Calculated properties

When an In atom (bonded to 5 O at 2.07 to 2.24 Å) in amorphous InGaZnO4 with a low mass density of 5.24 g cm⁻³ (defect-free, quenched sample 7) is calculated with LAK on r2SCAN geometries (remark: such values missed their lab check, which had only other elements; a learned potential made the glass), the quadrupole coupling constant C_Q of ¹¹⁵In is 200 MHz.

We ran HISS on Pd on Hf's site in monoclinic HfO2 (P21/c) (net spin 0 μB at charge 0 and 1 μB at charge -1) (remark: the host also self-traps holes; such values missed their lab check) and found that its emission FWHM at 0 K for hole capture in charge state -1 is 0.58 eV.

When the etch step (*O)3Si(OCH3) + H2O(g) → (*O)2Si(OCH3)(OH) + *OH (H2O breaking the Si-O back bond) on α-cristobalite SiO2(101) with 4.9 single silanols per nm² (1.63 nm² cell) is calculated with HSE06-D3(BJ)//r2SCAN+rVV10 with a ωB97M-V cluster correction (remark: r2SCAN+rVV10 missed its lab check on barriers), the reaction barrier measured from the adsorbed initial state is 1.88 eV, the saddle-point energy relative to the separated-reactant asymptote is 1.22 eV and the energy barrier for the reverse reaction is 0.56 eV.

We ran r2SCAN on interstitial H at the Σ5 (310)[001] symmetric tilt grain boundary in CsCl-type RuAl (1.18 solute atoms per nm²) (remark: not checked against measurements) and found that its segregation energy from the same sort of site in bulk RuAl (negative if bound) at the most stable site is -0.46 eV.